Calculated properties

compound, symmetry, case, functional, remark, result
CaAuNiGe2, I-4m2, -, hybrid DFT (HSE06), -, density of states N(E) averaged over approximately EF ± 0.2 eV 0.394 states/eV per atom
Zr2VN3, Immm, -, DFT (LDA), -, density of states N(E) averaged over approximately EF ± 0.2 eV 0.556 states/eV per atom; spin polarization near the Fermi level 30.53 %; max. atomic spin moment ms 1.251 μ_B
ordered TiIn0.5Ga0.5, P4/mmm, -, DFT-PBEsol, -, density of states N(E) averaged over approximately EF ± 0.2 eV 0.742 states/eV per atom; mean magnitude of the group velocity on the Fermi surface 3.306 10⁵ m/s; Drude plasma energy ħω_p averaged over directions 4.021 eV; free-carrier plasma energy in the ab plane 4.615 eV; free-carrier plasma energy in the c direction 2.431 eV; (ρλ)_avg over directions 12.29 10⁻¹⁶ Ω m²
CaYZn2Ga4, Amm2, on the lattice of CaYAu2Ga4, AM05, -, density of states N(E) averaged over approximately EF ± 0.2 eV 0.354 states/eV per atom
TaCo3, I4/mmm, -, DFT-PBEsol, -, density of states N(E) averaged over approximately EF ± 0.2 eV 1.093 states/eV per atom; mean magnitude of the group velocity on the Fermi surface 2.400 10⁵ m/s; spin polarization near the Fermi level -31.54 %; max. atomic spin moment ms 0.895 μ_B
AuPd3In2, Amm2, on the lattice of AuAg3In2, hybrid DFT (HSE06), -, density of states N(E) averaged over approximately EF ± 0.2 eV 0.346 states/eV per atom
CaCo2Ge2, I4/mmm, -, LDA+U, -, density of states N(E) averaged over approximately EF ± 0.2 eV 0.442 states/eV per atom
MnFe2Pt3, P2/m, -, rVV10+SOC, not the ground state, density of states N(E) averaged over approximately EF ± 0.2 eV 0.838 states/eV per atom; max. atomic spin moment ms 3.297 μ_B; maximum absolute site-resolved orbital moment m_orb 0.054 μ_B
TaMnIr2, I-4m2, -, hybrid DFT (HSE06), not the ground state, density of states N(E) averaged over approximately EF ± 0.2 eV 0.503 states/eV per atom; spin polarization near the Fermi level -18.28 %; arithmetic mean of the Voigt and Reuss shear moduli 78.53 GPa; Young's modulus (Voigt–Reuss–Hill average) 213.2 GPa; elastic constant C11 323.4 GPa; elastic constant C12 279.0 GPa
NbTi2RuN4, P3m1, fixed NbMo2RuN4 cell, DFT (r2SCAN), -, density of states N(E) averaged over approximately EF ± 0.2 eV 0.604 states/eV per atom
Nb4Mo3Pt, Pmmm, -, OFR2, -, density of states N(E) averaged over approximately EF ± 0.2 eV 0.700 states/eV per atom
dhcp Pd, P63/mmc, -, DFT (LDA), doubtful, density of states N(E) averaged over approximately EF ± 0.2 eV 2.079 states/eV per atom
CrB-type YGe, Cmcm, uniaxial strain ε = -3.6% along [100], hybrid DFT (HSE06), -, density of states N(E) averaged over approximately EF ± 0.2 eV 0.440 states/eV per atom; mean magnitude of the group velocity on the Fermi surface 5.361 10⁵ m/s; longitudinal stress in uniaxial tension (+) or compression (−) -4.500 GPa
ordered W0.5Mo0.5Pt, P4/mmm, -, DFT (r2SCAN), -, density of states N(E) averaged over approximately EF ± 0.2 eV 0.782 states/eV per atom; mean magnitude of the group velocity on the Fermi surface 4.346 10⁵ m/s; Drude plasma energy ħω_p averaged over directions 6.265 eV; free-carrier plasma energy in the ab plane 6.686 eV; free-carrier plasma energy in the c direction 5.324 eV; (ρλ)_avg over directions 7.935 10⁻¹⁶ Ω m²
TiNb2Mo2N5, P3m1, -, DFT-PBEsol, -, density of states N(E) averaged over approximately EF ± 0.2 eV 0.399 states/eV per atom; arithmetic mean of the Voigt and Reuss shear moduli 210.8 GPa; Young's modulus (Voigt–Reuss–Hill average) 523.9 GPa; elastic constant C11 604.5 GPa; elastic constant C12 185.4 GPa; elastic constant C13 185.4 GPa
Ga4AlN2As3, R3m, "(0001)-plane biaxial strain: +1%, cell clamped out of plane", hybrid DFT (HSE06), -, density of states N(E) averaged over approximately EF ± 0.2 eV 0.071 states/eV per atom; elastic strain energy 2.275 meV/atom; avg. in-plane stress (+ = tension) 1.993 GPa
YNbGe, P4/nmm, -, HISS, -, density of states N(E) averaged over approximately EF ± 0.2 eV 0.867 states/eV per atom
Hf2Ge, I4/mcm, -, r²SCAN+rVV10+SOC, -, density of states N(E) averaged over approximately EF ± 0.2 eV 0.365 states/eV per atom
Sr2CuZn, R3m, "+3.6% uniaxial strain along [11-20], other dimensions held", rVV10, -, density of states N(E) averaged over approximately EF ± 0.2 eV 0.677 states/eV per atom; mean magnitude of the group velocity on the Fermi surface 5.019 10⁵ m/s
W5Ti3, P-4m2, -, HISS, doubtful, density of states N(E) averaged over approximately EF ± 0.2 eV 0.600 states/eV per atom
Co2HfSi2, I4/mmm, +1.2% shear strain between [100] and [001], HISS, -, density of states N(E) averaged over approximately EF ± 0.2 eV 0.258 states/eV per atom; elastic strain energy 0.858 meV/atom; shear stress 1.796 GPa
Ti2TaMo3, Cmmm, "+2% [100] uniaxial strain, lateral dimensions fixed", hybrid DFT (HSE06), -, density of states N(E) averaged over approximately EF ± 0.2 eV 1.233 states/eV per atom
AgPt3, Pmmm, fixed RhPt3 cell, hybrid DFT (HSE06), -, density of states N(E) averaged over approximately EF ± 0.2 eV 0.732 states/eV per atom; mean magnitude of the group velocity on the Fermi surface 5.109 10⁵ m/s
V2PtSi2, Immm, fixed V2NiSi2 cell, DFT (r2SCAN), -, density of states N(E) averaged over approximately EF ± 0.2 eV 0.478 states/eV per atom
CaLaGaSi, Amm2, -, vdW-DF, -, density of states N(E) averaged over approximately EF ± 0.2 eV 0.500 states/eV per atom; mean magnitude of the group velocity on the Fermi surface 3.043 10⁵ m/s
SrMgPtGe2, I-4m2, (001) in-plane biaxial strain of +0.75%, WC, -, density of states N(E) averaged over approximately EF ± 0.2 eV 0.356 states/eV per atom
ordered Nb2.5Ta0.5Sn, P-4m2, -, HISS+SOC, -, density of states N(E) averaged over approximately EF ± 0.2 eV 0.786 states/eV per atom
ScHfN, P-6m2, -, hybrid DFT (HSE06), -, density of states N(E) averaged over approximately EF ± 0.2 eV 0.246 states/eV per atom; arithmetic mean of the Voigt and Reuss shear moduli 90.69 GPa; Young's modulus (Voigt–Reuss–Hill average) 223.2 GPa; elastic constant C11 328.8 GPa; elastic constant C12 83.03 GPa; elastic constant C13 45.66 GPa
In3GaN2As2, Amm2, -, r²SCAN+rVV10, -, density of states N(E) averaged over approximately EF ± 0.2 eV 0.132 states/eV per atom
Be2Ge2BiSb3, C2, fixed Be2Si2BiSb3 cell, TM, -, density of states N(E) averaged over approximately EF ± 0.2 eV 0.029 states/eV per atom
NbRuRhGa, F-43m, -, TPSS, -, density of states N(E) averaged over approximately EF ± 0.2 eV 1.075 states/eV per atom; mean magnitude of the group velocity on the Fermi surface 2.328 10⁵ m/s
W3Al2, P4/mbm, -, MS0, -, density of states N(E) averaged over approximately EF ± 0.2 eV 0.686 states/eV per atom